DFT results

Crystal & Symmetry & Case & Theory & Theoretical smallest direct gap [eV] \\
\hline
Tl$_{5}$F$_{3}$Br$_{2}$ & C2/m & (010) facet, 4.3 Å film & HSE06 & 4.261 \\